{"formula": "Y2ScMg3", "sg": "#123", "xc": "r2SCAN", "abs. cross section per particle volume (small sphere in water, 400–700 nm) [μm²/μm³]": 21, "abs. cross section per particle volume (small sphere in water, 700–1350 nm) [μm²/μm³]": 7.0}